Calculated properties

tantalum iridium selenide Ta2IrSe6 in C2/m by r2SCAN+rVV10 -> elastic stiffness constant C46 15.8 GPa
V-Ni-Rh-Ga compound VNiRhGa in F-43m by r²SCAN -> heat of formation -0.42 eV/atom
strontium yttrium vanadium oxide Sr2YVO6 in C2/m by HSE -> computed smallest direct gap 3.00 eV, computed band gap including spin-orbit coupling 3.00 eV
SrPuO2Br in P21/m by r2SCAN+U -> magnitude of the Pu spin magnetic moment with spin-orbit coupling 4.01 μ_B
scandium zinc arsenide Sc6ZnAs2 in P-62m by r²SCAN -> main component V_zz of the EFG tensor at Zn -1.62 ×10²¹ V/m², asymmetry parameter η of the Zn EFG tensor 0.00, absolute value of eQV_zz/h at the zinc nucleus 4.78 MHz, max. NQR freq. (Zn) 1.43 MHz, main component V_zz of the EFG tensor at As 1.44 ×10²¹ V/m², asymmetry parameter η of the As EFG tensor 0.00
Re2TeSe2S in P-1 by r2SCAN+rVV10 -> main component V_zz of the EFG tensor at Te -23.6 ×10²¹ V/m², asymmetry parameter η of the Te EFG tensor 0.87, main component V_zz of the EFG tensor at S -5.65 ×10²¹ V/m², asymmetry parameter η of the S EFG tensor 0.22, absolute value of eQV_zz/h at the sulfur nucleus 9.49 MHz, max. NQR freq. (S) 4.78 MHz
indium tin selenide In2SnSe in I-42d by HSE -> computed energy band gap 0.13 eV
La-Zn compound La7Zn3 in C2/m by r²SCAN -> interband contribution to ε_2 at 0.5 eV 88, interband contribution to ε_2 at 0.75 eV 70, interband contribution to ε_2 at 1 eV 55, interband contribution to ε_2 at 1.25 eV 42, interband contribution to ε_2 at 1.5 eV 36, interband contribution to ε_2 at 2 eV 25